DFT results

crystal	space group	functional	remark	extinction coefficient κ (λ = 589 nm)
rhombohedral tin(IV) selenide	R-3m, rhombohedral	DFT (LDA)	doubtful	0.559